At the r2SCAN level, BaIrTe₃ in P2₁/c, #14 shows an E_f of -0.92 eV/atom.

According to r2SCAN, Ag₄CdCs₂F₂₆Fe₆ in Cm, #8 has an energy lowering from the trial's own spin structure to the most stable one found, whether collinear or non-collinear of 2.5 meV per magnetic atom, a noncollinear stabilization energy with the crystal structure held fixed of 2.3 meV per magnetic atom, an angle between the nearest non-collinear spins of 156 deg, a stabilisation energy of non-collinear magnetic order with respect to the lowest-energy collinear order of 2.5 meV per magnetic atom, a noncoplanar stabilization energy relative to the most stable coplanar or collinear spin configuration of 0.0 meV per magnetic atom and a stabilization energy of the lowest collinear or noncollinear state relative to the ferromagnet of 79 meV per magnetic atom.

According to r2SCAN, CaIrO3F in Pca21 (no spin) has an E_f of -2.07 eV/atom.

At the r2SCAN level, Cu₉Ge in P1̄, #2 shows a density ρ of 9.07 g/cc, a ΔE vs. competing phases of 6 meV atom⁻¹ and a DOS(EF) of 0.29 per eV per atom.

At the r2SCAN level, Ga₂LaLuO₆ in C2/c, #15 shows a density ρ of 6.68 g/cc and a cohesive energy Ec of 6.08 eV/atom.

At the r²SCAN+U level, F₁₁In₃Mn₃ in P1, #1 shows a G-modulus of 19 GPa and a Young's modulus E of 50 GPa.

At the r2SCAN level, Nd2PdPb in Pmn21 shows a volume per atom of 28.4 Å³/atom.

According to PBEsol, L21 AlFeTi₂ has a volume per atom of 14.2 Å³/atom.